Cu2MgSiTe4 (No. 121); strained cells' levels (r2SCAN, without spin-orbit coupling); electron DP constant 3.3 eV
chalcopyrite MgSnSb2; strained cells' levels (r2SCAN, without spin-orbit coupling); electron DP constant 4.4 eV
Mg2SnGeN4 (No. 7), temperature: 300, bands: hse06, carriers: electrons, doping: 19; strained cells' levels (r2SCAN, without spin-orbit coupling); electron DP constant 3.2 eV
HgCdTe2 (No. 115); strained cells' levels (r2SCAN, without spin-orbit coupling); electron DP constant 5.5 eV
Rb2CrO4 (Pnma); strained cells' levels (r2SCAN, without spin-orbit coupling); electron DP constant 0.8 eV
chalcopyrite ZnSnAs2 (I-42d), temperature: 300, bands: hse06, carriers: electrons, doping: 19; strained cells' levels (r2SCAN, without spin-orbit coupling); electron DP constant 6.5 eV
BiGa2S4 (No. 126), temperature: 600, bands: hse06, carriers: electrons, doping: 19; strained cells' levels (r2SCAN, without spin-orbit coupling); electron DP constant 1.5 eV
BaBAsO5 (No. 152); strained cells' levels (r2SCAN, without spin-orbit coupling); electron DP constant 2.7 eV
MgHgTe2 (I-42d), temperature: 900, bands: hse06, carriers: electrons, doping: 19; strained cells' levels (r2SCAN, without spin-orbit coupling); electron DP constant 4.3 eV
Mg2InSbN4 (Pmn21); strained cells' levels (r2SCAN, without spin-orbit coupling); electron DP constant 2.4 eV
ZnIn2SnP4 (No. 82), temperature: 600, bands: hse06, carriers: electrons, doping: 19; strained cells' levels (r2SCAN, without spin-orbit coupling); electron DP constant 6.2 eV
Ba2CuScO4 (No. 123); strained cells' levels (r2SCAN, without spin-orbit coupling); electron DP constant 2.0 eV